Calculated properties

When the recoil ejection of Zn from the surface of rearranged form of fluorinated wurtzite ZnO(10-10), with F (kick along the outward normal to Zn, 4 Zn-F and 1 Zn-O bonds to the surface, 1.34 Å below the highest atom, 1.34 nm² cell at 0 K) is calculated with r2SCAN molecular dynamics (remark: not checked against measurements; may be off, as the trajectory didn't conserve energy well; it passes close to another atom), the recoil threshold Eth, Zn removed as ZnF₂ is 4.78 eV. We ran r2SCAN molecular dynamics on the recoil ejection of AlBr from the surface of (111)-oriented aluminum with 1.2 × 10¹⁴ bromine atoms/cm² added to its bare surface (T = 0 K, supercell area 0.83 nm², outward normal recoil of the whole AlBr species, with its Al atom 2.37 Å deeper than the topmost atom and 6 Al–Al bonds to the surface) (remark: this method missed its lab check on differences between elements' cohesive energies; the threshold for a recoil of one of its atoms alone could be quite different) and found that its recoil energy at the ejection threshold is 2.87 eV and its recoil threshold in units of the frozen-atom removal energy is 1.15. When the recoil ejection of O from the surface of fluorinated bixbyite-type Y₂O₃(111) with a bridging F density of 3.1 nm⁻² (momentum imparted along the outward normal to O lying 0.55 Å below the uppermost atom and held to the surface by 3 O-Y bonds, 1.94 nm² surface cell at 0 K) is calculated with r2SCAN molecular dynamics (remark: not checked against measurements), the recoil energy at the ejection threshold is 10.4 eV and the recoil threshold in units of the frozen-atom removal energy is 1.08. When the recoil ejection of SiO from the surface of β-Si₃N₄(10-10) (bare, then 2 N exchanged for 3 O, 0.8/nm²) (collective kick of the SiO unit (shared ligands in) along the surface normal, outward, 3 Si–N and 1 O–Si bonds to the surface, Si at −1.21 Å relative to the highest atom, 1.32 nm² cell, 0 K) is calculated with r2SCAN molecular dynamics (remark: not checked against measurements; the threshold for a recoil of one of its atoms alone could be quite different), the recoil energy at the ejection threshold is 14.2 eV and the recoil threshold in units of the frozen-atom removal energy is 1.18.